{"compound": "wurtzite BeO with Zn on 25% of the cation sites", "system": "stress-free, one quasi-random Be36Zn12O48 cell", "method": "r2SCAN+rVV10", "remark": "not checked against measurements", "longitudinal sound velocity v_33^D [km s⁻¹]": 9.69}
{"compound": "wurtzite Zn0.67Mg0.33O with gallium substituted on 8.33% of cation sites and a compensating cation-vacancy concentration of 4.17% of cation sites", "system": "zero external stress, random alloy modelled by one Zn26Mg16Ga4O48 SQS", "method": "r2SCAN+rVV10", "remark": "not checked against measurements", "longitudinal sound velocity v_33^D [km s⁻¹]": 6.31}
{"compound": "wurtzite-type ZnS with calcium substituted on 4.17% of the cation sites", "system": "zero external stress, random alloy modelled by one Zn46Ca2S48 SQS", "method": "PBEsol", "remark": "not checked against measurements", "longitudinal sound velocity v_33^D [km s⁻¹]": 5.72}
{"compound": "beryllium- and hafnium-codoped wurtzite GaN, with 4.17% and 4.17% of cation sites occupied, respectively", "system": "zero external stress, random alloy modelled by one Ga44Be2Hf2N48 SQS", "method": "LDA", "remark": "not checked against measurements", "longitudinal sound velocity v_33^D [km s⁻¹]": 7.80}
{"compound": "wurtzite-type ZnO with cadmium substituted on 8.33% of the cation sites", "system": "(0001) film, ε_xx = ε_yy = -2%, single SQS cell (Zn44Cd4O48)", "method": "r2SCAN+rVV10", "remark": "not checked against measurements", "longitudinal sound velocity v_33^D [km s⁻¹]": 6.66}
{"compound": "lithium- and tantalum-codoped wurtzite GaN, with 4.17% and 4.17% of cation sites occupied, respectively", "system": "zero external stress, random alloy modelled by one Ga44Li2Ta2N48 SQS", "method": "HSE06", "remark": "not checked against measurements", "longitudinal sound velocity v_33^D [km s⁻¹]": 7.66}
{"compound": "beryllium- and germanium-codoped wurtzite GaN, with 4.17% and 4.17% of cation sites occupied, respectively", "system": "zero external stress, random alloy modelled by one Ga44Be2Ge2N48 SQS", "method": "HSE06", "remark": "not checked against measurements", "longitudinal sound velocity v_33^D [km s⁻¹]": 8.22}
{"compound": "AlN:As (wurtzite, 2.08% of anion sites substituted)", "system": "Al48N47As supercell, zero stress", "method": "r2SCAN+rVV10", "longitudinal sound velocity v_33^D [km s⁻¹]": 10.96}